{"compound": "MnFeO3", "space_group": "R3c", "method": "WC", "remark": "not the ground state; doubtful: it includes the strain energy of another functional's geometry", "enthalpy of formation [eV atom⁻¹]": -1.33}
{"compound": "cubic PbSnHfTiO6", "space_group": "F-43m, no. 216", "method": "GGA-PBE", "remark": "doubtful: it includes the strain energy of another functional's geometry", "enthalpy of formation [eV atom⁻¹]": -2.38}